Q: What does RPBE on rescaled rev-vdW-DF2 geometries give for a single bromine atom substituted into the ruthenium lattice 2.1 Å beneath the (0001) face (remark: the same calculation in rev-vdW-DF2 missed its lab check on pure metals)?
A: The formation energy of substitutional Br on the Ru site relative to HBr(g) − 1/2 H2(g) and Ru(s) is 4.95 eV and the solute segregation energy (zero at the corresponding site 4.2 Å deep, negative where this site is more stable) is 0.21 eV.

Q: What does DFT-r2SCAN give for H_i in monoclinic HfO2 [P21/c, no. 14] (q = -1)?
A: The d(H–Hf) for the 3rd nearest Hf atom is 2.52 Å and the H–Hf bond-stretching force constant k (3rd closest Hf atom) is -1.4 eV/Å².

Q: What does optB88-vdW on rev-vdW-DF2 geometries give for an ordered monolayer of the phosphonic acid C11H25O3P (R-PO(OH)2 → RPO3H* + ½ H2, R = undecyl) on adsorbate-free Mo(110) surface (packing density 3.58 molecules/nm², 1 per supercell) (remark: not checked against measurements; noisy by about 0.05 eV)?
A: The work function of the bare surface is 4.85 eV.

Q: What does rev-vdW-DF2//r2SCAN+rVV10 give for a rearranged configuration of the OH-covered amorphous InGaZnO4 surface after exchange of 3.4 OH groups per nm² for Br (in-plane supercell area: 1.16 nm2) (remark: a rebuilt layer, which a real surface needn't reach; one patch of a glass that a learned potential made)?
A: The ΔV_vac relative to the unmodified surface, referenced to the bulk-like potential in the slab interior is 0.66 eV.

Task: estimate the DFT-PBEsol result for rock-salt MgO with 1 Be for Mg in 16 formula units ((111) film at -2% biaxial strain, space group Cm) (remark: not checked against measurements).
Answer: lowest Γ-point optical phonon frequency (32-atom cell, no LO-TO splitting) 202 cm⁻¹ and maximum optical phonon frequency at Γ (32-atom cell, LO–TO splitting neglected) 690 cm⁻¹

Task: estimate the LAK on r2SCAN geometries result for GaAs (F-43m) with a substitutional cadmium concentration of 1.4×10²¹ cm⁻³ (6.25% of the gallium sublattice) (regularly spaced neutral dopants, constrained to the pristine r2SCAN cell, no SO coupling) (remark: not checked against measurements).
Answer: distance of EF below the VB edge 0.298 eV and conduction band edge energy measured from the Fermi level 1.633 eV

Q: What does rev-vdW-DF2 give for CH3CH(CH2)CH3/γ-TiAl(110) (Al-terminated) (periodic surface cell of 1.37 square nanometres) (remark: not checked against measurements; the surface itself rearranges)?
A: The adsorbate formation energy averaged over the layer, 1.5 nm⁻², with chemical potentials set by CH4(g) and H2(g) is 2.28 eV, the adsorbate formation energy averaged over the layer, 2.2 nm⁻², with chemical potentials set by CH4(g) and H2(g) is 2.27 eV, the adsorbate formation energy averaged over the layer, 2.9 nm⁻², with chemical potentials set by CH4(g) and H2(g) is 2.26 eV, the adsorbate formation energy averaged over the layer, 3.7 nm⁻², with chemical potentials set by CH4(g) and H2(g) is 2.25 eV, the adsorbate formation energy averaged over the layer, 4.4 nm⁻², with chemical potentials set by CH4(g) and H2(g) is 2.30 eV and the adsorbate formation energy averaged over the layer, 5.1 nm⁻², with chemical potentials set by CH4(g) and H2(g) is 2.47 eV.

Q: What does DFT-HSE06 give for the (B_Si + C_N) complex in β-Si3N4 [P63/m, no. 176] (charge +1, spin 1/2, on the N site with 3 Si at a mean 1.73 Å, about C1 symmetry, nucleus: N with 3 Si at 1.73 to 1.74 Å, 2.77 Å from the atom with the most spin)?
A: The isotropic part of the nitrogen-14 hyperfine tensor is 9.43 MHz, the ¹⁴N anisotropic hyperfine constant b (A∥ = a + 2b) is 2.35 MHz, the CQ(¹⁴N) is -2.20 MHz, the ηQ is 0.14, the site spin magnetisation (Voronoi-cell integration) is 0.042 electrons and the s-orbital spin population in the atom's PAW sphere is 0.004 electrons.

Q: What does r2SCAN on PBEsol geometries give for random substitution of nitrogen by sulfur in HfN [Fm-3m, no. 225] (defect-to-lattice-site ratio 2.9:100, corresponding to 6% of the nitrogen positions)?
A: The approx. Hf share of PDOS(EF) is 83 %, the approx. N share of PDOS(EF) is 16 % and the approx. S share of PDOS(EF) is 1 %.

Task: estimate the r2SCAN+rVV10 result for the reaction O-H* + Ru(PhEt)(Et-chd) → O-Ru(PhEt)(Et-chd·H)* (Ru(PhEt)(Et-chd) = (1-ethyl-1,4-cyclohexadiene)(ethylbenzene)ruthenium) at a full inhibitor layer of butylphosphonic acid (bound by BuPO3H2 + OH* → PC4H10O3* + H2O; 3.4 per nm²) on amorphous SiO2 surface with an OH density of 4.1 nm⁻² (1.45 nm² periodic slab model) (remark: not checked against measurements; a structure isn't fully relaxed; from a constrained structure, not a true saddle; one patch of a glass that a learned potential made; the slab has a lower form).
Answer: ETS relative to the separated reactants 5.63 eV, transition-state energy relative to the adsorbed state 6.57 eV and change in transition-state energy on inhibition, inhibited minus uninhibited, most favourable site on each surface 6.43 eV

Q: What does HSE06-D3(BJ)//r2SCAN+rVV10 give for the reaction In* + pyridine(g) → In(py)* (py = pyridine) at a top In atom (originally bonded to 3 O and 3 F) on In2O3(111) (bixbyite, Ia-3, fluorinated surface, 3.4 F/nm²) (in-plane supercell area: 1.78 nm2) (remark: not checked against measurements; a state may be metastable)?
A: The ligand-uptake reaction energy is -0.70 eV.

Task: estimate the B2GP-PLYP-D3(BJ)//ωB97X-D3(BJ) result for the gas-phase dissociative ionization e⁻ + InMeI → InMe + I⁺ + 2 e⁻ (remark: not checked against measurements).
Answer: thermodynamic threshold energy at 0 K 11.96 eV

Task: estimate the transition-state theory on ωB97M-V//r2SCAN+rVV10 result for the etch step (*Si)SiF3 → *SiF + SiF2(g) (SiF2 leaving; once the site has reacted with 2 F2; Ge in place of one of the site's Si neighbours) on Si(100)(2×1)-F, one F atop each dimer atom (in-plane supercell area: 1.18 nm2) (remark: r2SCAN+rVV10 missed its lab check on barriers; the products lie above the transition state).
Answer: log10 of the first-order rate constant k (s⁻¹) for crossing the barrier at 25 °C -23.5, log10 of the first-order rate constant k (s⁻¹) for crossing the barrier at 250 °C -7.8 and log10 of the first-order rate constant k (s⁻¹) for crossing the barrier at 600 °C 0.6

Q: What does DFT-r2SCAN give for Mn_Al in CuAl2 [I4/mcm, no. 140]?
A: The Bader charge on Mn is 0.30 e, the local magnetic moment on Mn is 3.77 Bohr magnetons, the relaxation volume ΔV_rel is -1.0 Å³, the shortest Mn-Cu interatomic distance is 2.63 Å and the shortest Mn-Al interatomic distance is 2.66 Å.

Q: What does harmonic transition-state theory on rev-vdW-DF2 give for H atom transfer from adsorbed CH2OH to the Si-terminated NiSi2(111) surface, leaving HCHO* (remark: this method missed its lab check on barriers)?
A: The lg(k_fwd/s⁻¹) at 200 °C is 3.6, the lg(k_fwd/s⁻¹) at 300 °C is 5.0, the lg(k_fwd/s⁻¹) at 400 °C is 6.0 and the log10 of the reverse rate coefficient in s⁻¹ per surface site at 300 °C, for unit coverages of the reacting species is 2.9.

Q: What does RPBE on r2SCAN geometries give for interstitial Na in CoSi2 [Fm-3m] (remark: not checked against measurements)?
A: The solution energy of Na relative to bulk Na is 3.08 eV.

Q: What does r2SCAN+rVV10 give for ethanol adsorbed on hydroxylated m-ZrO2(-111) with 4.5 bridging OH/nm² (1.33 nm² periodic slab model) (remark: not checked against measurements; includes a rearrangement of the surface)?
A: The energy change on adsorption of the intact molecule (negative if bound) is -1.38 eV.

Task: estimate the DFT (LDA) result for polar orthorhombic (Pca21) ZrO2 with Ge on 6.25% of the cation sites ((111) film at -1% biaxial strain, one quasi-random Zr30Ge2O64 cell, lowest unconstrained path found for polarization reversal in 32 formula units) (remark: not checked against measurements; the path passes a structure below both polar states).
Answer: activation barrier for ferroelectric switching 3.2 meV per formula unit

Q: What does LDA on r2SCAN+rVV10 geometries give for a vacancy of O at the 180° domain wall on (010) in polar orthorhombic (Pca21) Hf0.5Zr0.5O2 (with the tetragonal pattern reversed and the polar layers in register, which is locally Pbca, cations ordered in planes that alternate along c, charge 0, defect at (0.25, 0.75, 0.25) of the non-polar parent's cell, 3-fold O site, one defect per 53 Å² of wall, wall moving with oxygen crossing the cation plane) (remark: not checked against measurements)?
A: The activation energy of the single wall step that crosses the defect, taken in the easier direction is 0.685 eV, the migration barrier for the domain-wall step through the defect, harder direction is 0.757 eV, the overall energy barrier for the domain wall to pass the defect, easier direction is 0.809 eV, the highest overall energy barrier for domain-wall motion past the defect in the harder direction is 0.829 eV and the domain-wall propagation barrier in the absence of the defect, at equal wall area is 0.766 eV.

Q: What does HSE06 ΔSCF on r2SCAN+rVV10 geometries give for a C atom (bonded to H and 2 C; one of 3 alike) of intact adsorbed pyridine on amorphous Al2O3 bearing 7.2 fluorine atoms per square nanometer (θ = 0.90 nm⁻²) (remark: its lab check passed, but had no case like this; one small patch, and a learned potential made the glass; the surface is metastable, as it has a lower form)?
A: The C 1s core ionization energy (relative to the vacuum level of the surface with no adsorbate, calibrated using one experimental peak) is 292.11 eV.

Task: estimate the DFT-r2SCAN result for ZrO2 (polar orthorhombic, Pca2_1) co-doped with Al on 3.12% and Ga on 3.12% of cation sites, with charge-compensating vacancies on 1.56% of the O sublattice (at zero stress, one Zr30AlGaO63 SQS realization, spatially uniform switching, roles of polar and spacer layers exchanged) (remark: the same calculation in r2SCAN+rVV10 missed its lab check; real films switch at far lower fields).
Answer: forward intrinsic coercive field (maximum-slope estimate from the switching path) 4.5 MV/cm and backward intrinsic coercive field (maximum-slope estimate from the switching path) 2.5 MV/cm

Task: estimate the detailed balance with unit sticking on r2SCAN+rVV10//rev-vdW-DF2 result for MoOCl3 adsorbed on Mo/Si-terminated tetragonal MoSi2(110) (remark: the same calculation in rev-vdW-DF2 missed its lab check on binding energies).
Answer: log10 k_des(200 °C) in s⁻¹ -29.5, log10 k_des(300 °C) in s⁻¹ -21.0 and log10 k_des(400 °C) in s⁻¹ -15.0

Q: What does DFT-PBEsol give for random substitution of silicon by palladium in Pd2Si [P-62m, no. 189] (defect-to-lattice-site ratio 12.2:100, corresponding to 37% of the silicon positions) (remark: the lattice partly rebuilt itself on relaxing; a cell changed shape, which a film might not allow)?
A: The density of states at the Fermi level is 0.48 states/(eV atom).

Q: What does ωB97M-V//ωB97X-D3(BJ) give for the gas-phase abstraction Mo((CH3)3CN)2(N(CH3)2)2 + H → Mo(CH3C(CH2)(CH3)N)((CH3)3CN)(N(CH3)2)2 + H2?
A: The Eckart κ(T) for the highest transition state at T = 100 °C is 3.7, the Eckart κ(T) for the highest transition state at T = 200 °C is 2.2, the Eckart κ(T) for the highest transition state at T = 300 °C is 1.7 and the Eckart κ(T) for the highest transition state at T = 400 °C is 1.5.